Simulation summary

Fr1 Se2 Y1 [R-3m], +0.8% uniaxial strain along [11-20]
functional: r2SCAN
strain energy per atom: 0.369 meV per atom
stress along the uniaxial loading direction (positive for tension): 0.426 GPa

Ba1 Sn1 Zn1 [C2/m]
functional: PBEsol
lowest optical phonon frequency at Γ (imaginary shown as negative): 61.01 cm^-1

CaCuZn [Imma]
functional: PBEsol
compression modulus: 64 GPa

Ge1 Hf1 N2 O1 [I4mm]
functional: HSE06
computed smallest valence-to-conduction band gap at the same k-point: 2.131 eV

Ag2 F1 Na1 Po1 [P4/mmm]
functional: PBEsol
remark: doubtful: the cell and its end members may not have kept one structure
excess enthalpy over a mechanical mixture of Pm-3m Na3PoF and Pm-3m Ag3PoF: -30.48 meV per atom

Pb1 Se2 Sn3 Te2 [Fmm2]
functional: optB86b-vdW
heat of formation: -0.39 eV/atom

gallium(III) sulfide [Cm]
functional: GW (G₀W₀@r2SCAN)
computed band-gap energy: 3.09 eV
observed: Ga2S3 (Cc): band gap = 2.8 eV

Au2PdIn [I-4m2]
functional: PBEsol
cell volume per atom: 17.0 A^3/atom

C2 Ge5 Ta2 Zr1 [I4/mmm]
functional: HISS
computed band-gap energy: 0.00 eV

Mg3 Se2 Te2 Zn1 [R3m], on the lattice of Cd3ZnSe2Te2
functional: PET-OMat-S (machine-learned potential)
remark: without LO-TO splitting
top zone-centre optical mode: 278 cm^-1

Ge1 Li1 Ru1 Ta1 [F-43m]
functional: PBEsol
lowest optical phonon frequency at Γ (imaginary shown as negative): 175.9 cm^-1
mean high-frequency relative permittivity: 21.55
directionally averaged long-wavelength refractive index: 4.642
birefringence Δn (n_e − n_o): 0.000

HfZrO4 [I-4m2], at 5 GPa
functional: r2SCAN
lowest optical phonon frequency at Γ (imaginary shown as negative): 130.2 cm^-1
Tr(κ_L)/3 at 300 K: 13.34 W m⁻¹ K⁻¹
κ_lat ⊥ c at 300 K: 16.75 W m⁻¹ K⁻¹
κ_L,c(300 K): 6.505 W m⁻¹ K⁻¹
mean phonon thermal conductivity κ_ph at 300 K, excluding phonon-isotope scattering: 13.41 W m⁻¹ K⁻¹

Nb1 S2 Se3 Sn3 [P3m1]
functional: rVV10
cell volume per atom: 25.3 A^3/atom

stannite-type copper zinc germanium sulfide
functional: r2SCAN-L
computed smallest valence-to-conduction band gap at the same k-point: 0.616 eV
observed: band gap = 2.25 eV (stannite, 300 K, direct)

La2Ag3AuSi4 [C222], at 4.5 GPa
functional: r2SCAN
lowest optical phonon frequency at Γ (imaginary shown as negative): 77.98 cm^-1

Ni1 Pt2 Rh1 [P4/mmm]
functional: MACE-MPA-0 (machine-learned potential)
cell volume per atom: 14.3 A^3/atom